Simulation summary

With LAK on r2SCAN geometries, we obtain for an O atom (bonded to 1 In, 1 Ga and 2 Zn; 3.13 Å from the defect) at an O vacancy (charge +2; the missing O was bonded to 3 In and 1 Zn; nearest metals In at 1.8 Å, Zn at 2.2 Å, In at 2.4 Å, In at 2.6 Å and Zn at 3.3 Å) in amorphous InGaZnO4 (cooled at 270 K/ps) (remark: such values missed their lab check; a learned potential made the glass; includes a lasting rearrangement of the glass) a quadrupole coupling C_Q of ¹⁷O of -1.22 MHz.